Formula & Space group & Case & Theory & Remark & Calculated bandgap energy [eV] & experiment \\
\hline
RbHgBiBr$_{6}$ & P312, no. 149 & (11-20) surface, d$_{slab}$ = 3.7 Å & HSE06 & - & 3.71 & - \\
Rh$_{2}$Sn$_{3}$ & P6$_{3}$/mmc, no. 194 & - & HSE12s & - & 0.00 & - \\
LaZn$_{2}$In & - & (001) slab, thickness t ≈ 8 Å (ordered-cell indices), Al substitution at the outermost In sites & HSE06 & - & 0.00 & - \\
Ti$_{4}$TaRu$_{3}$Cu$_{2}$ & R3m, no. 160 & (11-20) surface, d$_{slab}$ = 4.3 Å & HSE06 & - & 0.00 & - \\
FeNb2Te5S & Cm & - & HSE06 & - & 0.00 & - \\
Hf3Ti2C2N3 & Imm2 & (010) surface, 8.9 Å film & HSE12 & - & 0.00 & - \\
Rb$_{2}$NaAs & P6$_{3}$/mmc, no. 194 & - & LDA & doubtful: the gap is so narrow that the bands may be crossed or inverted & 0.14 & - \\
Na$_{2}$ThP$_{2}$ & P-3m1, no. 164 & (11-20) surface, d$_{slab}$ = 10.9 Å & r²SCAN+D4+SOC & - & 1.29 & - \\
ordered In$_{0.5}$Al$_{0.5}$As$_{0.5}$Sb$_{0.5}$ & P3m1, no. 156 & - & GAM & - & 0.00 & - \\
HfCuZn & P-62m, no. 189 & - & HSE12 & - & 0.00 & - \\
AuInTe2 & P21 & (100) surface, 6.8 Å film & HSE06 & - & 1.57 & - \\
ordered In$_{0.5}$Al$_{0.5}$P & I-42d, no. 122 & - & r²SCAN+D3(BJ) & - & 1.99 & In0.5Al0.5P (alloy, F-43m): smallest direct gap 2.61 eV (film, 6e+17 carriers per cm³, p-type cladding layer in laser structure, photoreflectance) \\
RbTlAu$_{2}$I$_{4}$ & I222, no. 23 & (010) surface, d$_{slab}$ = 12.8 Å & HSE06 & - & 3.52 & - \\
MoAlN$_{2}$ & P3m1, no. 156 & (11-20) surface, d$_{slab}$ = 6.0 Å & r²SCAN+SOC & - & 0.39 & - \\
ordered ZnS$_{0.5}$Se$_{0.5}$ & Pmn2$_{1}$, no. 31 & - & PBEsol & - & 1.51 & - \\
TiIrCuAl & F-43m, no. 216 & (110) surface, d$_{slab}$ = 8.5 Å & HISS+SOC & - & 0.00 & - \\
Hf2GeN & P63/mmc & - & HSE06 & - & 0.00 & - \\
RbNaCdTe$_{2}$ & Cccm, no. 66 & - & RS-DDH & - & 2.51 & - \\
CsRbAuP & Ama2 & (010) surface, 7.6 Å film & PBEsol & - & 0.00 & - \\
cesium tetrafluoroarsenate(III) & C2, no. 5 & - & r²SCAN-L & - & 4.91 & - \\
ordered Sc$_{0.2}$In$_{0.8}$N & Cm, no. 8 & (010) surface, d$_{slab}$ = 7.0 Å & HSE06 & - & 1.61 & - \\
Pb$_{3}$SSe$_{2}$ & P2$_{1}$/m, no. 11 & (010) surface, d$_{slab}$ = 8.5 Å & HSE06 & - & 1.81 & - \\
Cs$_{3}$RbRhO$_{4}$ & Cm, no. 8 & - & M06-SX & - & 2.94 & - \\
ordered Cd$_{0.8}$Zn$_{0.2}$Se$_{0.4}$Te$_{0.6}$ & Imm2, no. 44 & - & optB88-vdW & - & 0.52 & - \\